{"formula": "MgMn5O8 (magnesium manganese oxide)", "sg": "I-4m2, tetragonal", "case": "Fe-for-Mn substitution (Fe(Mn)) (site 1 of 2), 1 in 10", "xc": "B3PW91", "remark": "not the ground state", "net spin moment of the cell [μB]": 41, "largest spin moment on one atom [μB]": 4.498}